Crystal & Symmetry & System & Functional & Remark & Result \\
\hline
vanadium trifluoride & Pm-3m, No. 221 & - & PBEsol & - & average DOS within approximately ±0.2 eV of the Fermi level 0.719 states/eV per atom; mean carrier speed at the Fermi energy 1.979 10⁵ m/s; degree of spin polarisation around E_F 100 %; Hill shear modulus 49.87 GPa; Young's modulus (Voigt–Reuss–Hill average) 131.4 GPa; elastic stiffness constant C11 284.9 GPa \\
ZrAl2CaO6 & R3, No. 146 & - & GAM & - & E_f -2.55 eV/atom \\
Sc5SeS4 & Immm, No. 71 & -1.5% strain along the [100] axis, no transverse cell relaxation & HSEsol & - & average DOS within approximately ±0.2 eV of the Fermi level 0.413 states/eV per atom; energy relative to the unstrained structure 2.165 meV/atom; uniaxial stress σ (positive in tension) -2.731 GPa \\
InAlSi2O6 & P312, No. 149 & - & HSE06+D3 & - & calculated band gap 1.41 eV \\
CoFeEu6C8 & P-1, No. 2 & - & PBEsol & doubtful & density 7.552 g/cm^3; mean NN distance 1.859 Å; lattice parameter a 5.482 Å; lattice constant b 5.484 Å; lattice constant c 8.498 Å; Eu-site bond distance averaged over the first neighbor shell 2.939 Å \\
TiMoS2Te2 & P-6m2 & - & HSE06 & - & magnetization M 0.01 μB per atom \\
Mg5MnZrHf5 & Imm2, No. 44 & - & r²SCAN & - & E_f 0.16 eV/atom \\
NbHf4N4 & I4/m, No. 87 & - & HSE06 & - & E_f -1.56 eV/atom \\
AgSb2Br12 & P-1, No. 2 & - & optB88-vdW & - & E_f -0.81 eV/atom \\
Bi2InAu2 & P63/mmc, No. 194 & under an applied pressure of 6 GPa & MS-B86bl & - & volume per atom 24.2 A^3/atom \\
TiNAt & Pmmn, No. 59 & at the lattice parameters of HfNAt & r2SCAN+D3(BJ) & - & bulk modulus 20 GPa \\
NbTa3K4O12 & Im-3m, No. 229 & +2% (111) biaxial strain & r²SCAN & - & energy relative to the unstrained structure 11.25 meV/atom; mean biaxial stress (tension positive) 7.208 GPa \\
Ga4Ca3Si2 & C2/m, No. 12 & +2% strain along the [100] axis, no transverse cell relaxation & r²SCAN & - & mean NN distance 2.665 Å; distance from gallium to the closest atom in its first coordination shell 2.399 Å; longest center-to-vertex distance in the Ga coordination polyhedron 2.429 Å \\
AgLi3Sr4Te4F4 & I-42m, No. 121 & - & TASK & doubtful & harmonic average of the effective mass of holes over crystal directions 0.692 m0 \\
dichromium boride & Fddd, No. 70 & uniaxial strain ε = +1.5% along [100] & PBEsol & - & energy relative to the unstrained structure 3.202 meV/atom; uniaxial stress σ (positive in tension) 7.554 GPa \\
Xe & Fm-3m & - & vdW-DF3-opt2 & - & volume per atom 57.1 A^3/atom \\